Computed values

Crystal	Space group	Method	⟨dNN⟩ (W site, 3-fold coordination) [Å]
N3Ta5W	Cm	DFT (r2SCAN)	2.128